First-principles data

[PBEsol] copper dialuminide (I4/mcm, No. 140), Mg randomly substituted for Al, 4% of Al sites, equivalent to 2.9 per 100 total lattice sites: root-mean-square displacement of the atoms from their lattice sites = 0.05 Å, largest principal strain against the perfect crystal at equal volume (in any cell, uncertain by up to 2 points) = 0.8 %